[r²SCAN] low-density a-InGaZnO4 model with ρ = 5.53 g·cm⁻³, In atom (bonded to 5 O; 3.86 Å from the defect) at interstitial H (charge -1; as H on metal; nearest metals In at 1.8 Å, In at 2.0 Å, In at 3.3 Å, Zn at 3.4 Å and Ga at 3.4 Å) (remark: such values missed their lab check, which had only other elements; a learned potential made the glass; usually not the lowest form at this charge): ¹¹⁵In C_Q = -129 MHz, electric field gradient asymmetry parameter = 0.45
[transition-state theory on HSE06-D3(BJ)//r2SCAN+rVV10] amorphous HfO2 with 6.7 OH/nm², dichlorobis(cyclopentadienyl)hafnium adsorbed on a full inhibitor layer of acetic acid (bound by AcOH + OH* → C2H3O2* + H2O; 6.7 per nm²), surface cell area 1.19 nm², p = 10 Pa (remark: not checked against measurements; one patch of a glass that a learned potential made; with estimated vibrations): log10 of the equilibrium fractional coverage by the intact molecule at 250 °C, ignoring reactions = -5.2
[r2SCAN+rVV10] atomic O adsorbed on Ru(0001), with a full layer of H in fcc hollows, coverage 0.99 per nm² (remark: at best metastable, as a reacted form is lower in r2SCAN+rVV10; a bond of the surface opens): total Bader charge summed over the adsorbate atoms, net of nuclear charge = -0.86 e, Φ(with adsorbate) − Φ(without adsorbate) = 0.12 eV, unsigned net spin moment of the adsorbate by Hirshfeld population analysis = 0.00 Bohr magnetons
[r²SCAN] a-Ga-Zn-O (cation ratio Ga:Zn = 1:2), Ga atom (with a share of the trapped electrons; neighbours O at 1.82, 1.89 and 1.89 Å; nearest metal Ga at 2.52 Å; 1.57 Å from the defect) at an O vacancy (charge 0; the missing O was bonded to 2 Ga and 1 Zn; nearest metals Ga at 1.5 Å, Ga at 1.6 Å, Zn at 2.0 Å, Zn at 2.7 Å and Zn at 3.6 Å) (remark: such values missed their lab check; a learned potential made the glass): gallium-71 quadrupolar coupling C_Q = -13.3 MHz, electric field gradient asymmetry parameter = 0.71
[r2SCAN-D4//ωB97X-D3(BJ)] reactant complex of the gas-phase oxidative addition Ir(acac) + SiH2Cl2 → Ir(SiH2Cl)(acac)Cl, singlet; acac: acetylacetonate (remark: not checked against measurements): enthalpy minus the summed enthalpies of the isolated reactants, all at 298 K = -90.7 kJ mol⁻¹
[r²SCAN] aluminum arsenide, interstitial H atom (H_i), charge -1, atom: Al with 1 H at 1.86 Å and 4 As at 2.44 to 2.70 Å, 1.9 Å from the defect: Al Bader charge q (ground state) = 2.04 e, change in Al Bader charge relative to the perfect crystal = 0.05 e
[ωB97M-V//ωB97X-D3(BJ)] dissociative electron attachment to gas-phase GeF2 yielding GeF⁻ + F (remark: not checked against measurements): thermodynamic energy threshold E_thr at 0 K = 4.73 eV
[PBE0-D3(BJ)//ωB97X-D3(BJ)] gas-phase dissociative electron attachment e⁻ + SnCl(OMe) → Sn(OMe)⁻ + Cl (remark: not checked against measurements): thermodynamic energy threshold E_thr at 0 K = 3.17 eV